Calculated properties

* orthorhombic InCs3Sb2 in Ibam, no. 72: r2SCAN+rVV10 electron effective mass 0.22 electron masses
* tetragonal Al4RhLaSi2 in P4/mmm, no. 123: r²SCAN permittivity at 633 nm (ε1) 0.80, permittivity at 633 nm (ε2) 26